DFT results

| formula | system | functional | remark | transition level above valence band of orthorhombic Hf0.5Zr0.5O2 (+2/0) [eV] |
|---|---|---|---|---|
| an O vacancy near the interface of orthorhombic Hf0.5Zr0.5O2(100) on amorphous SiO2 | 1.9 Å into the amorphous SiO2 from interface 1, at a site bonded to 2 Si | DFT (r2SCAN) | one site in one model; the defect moves or rebonds away from this site; a nearby site is lower; a lower state of another sort isn't counted; not converged with the cell's size; the same calculation in HSE06 missed its lab check | 1.35 |